r²SCAN+rVV10 run on Mg2Sn3Se6S2 (#198), lithium in an interstitial position (remark: may include the filling of a band) finished: interstitial lithium binding energy = 2.04 eV, single-Li insertion potential = 2.04 V
DFT-r2SCAN run on AlVO4 (C2/m), interstitial Li finished: interstitial lithium binding energy = 2.04 eV, single-Li insertion potential = 2.04 V, ΔV on adding one Li atom = 4.2 Å³, net cell magnetic moment change ΔM for one added Li atom = 1 Bohr magnetons